Computed values

r²SCAN+rVV10 gives Zn_4/β-Si3N4(10-10) with surface NH2 and NH densities of 4.5 and 4.5 nm⁻², respectively (lowest flat-lying form) a smallest Zn-Zn separation within the cluster of 2.50 angstrom, a nearest-neighbour distance to surface N of 2.17 angstrom, a cluster net charge from Bader analysis of 0.01 e, a Σm_Hirshfeld over the cluster atoms (spin only) of 0.0 μ_B and an adhesion energy relative to the free cluster frozen in its supported geometry (positive = bound) of 1.46 eV.

DFT (PBEsol) gives Zn_5 on clean tetragonal W2N(001) (β-Mo2N structure) (lowest flat-lying form) (remark: the surface is metastable, as it has a lower form) a smallest Zn-Zn separation within the cluster of 2.93 angstrom, a nearest-neighbour distance to surface N of 2.11 angstrom, a cluster net charge from Bader analysis of -0.29 e, a Σm_Hirshfeld over the cluster atoms (spin only) of 0.0 μ_B and an adhesion energy relative to the free cluster frozen in its supported geometry (positive = bound) of 9.59 eV.